Computed values

formula, symmetry, system, method, remark, ionization energy [eV]
Hf4ZrSe8Te2, -, "neutral Zr antisite on the Hf site (ZrHf) (site 2 of 4) in a sheet, 30-site supercell", sX-LDA, doubtful: the cell may not be fully relaxed, 5.42
Mg2CdZnO4, Cm, "(010) surface, 8.3 Å film", DFT (PBEsol), -, 5.69
Cs2AgCuBr6, I4/mmm, "(100) surface, 11.1 Å film", SOGGA, -, 6.01
BaMgS2, -, "(001) film, approximately 9 Å thick, indexed in the ordered unit cell, with Pb on the outermost Ba sites", hybrid DFT (HSE06), -, 5.76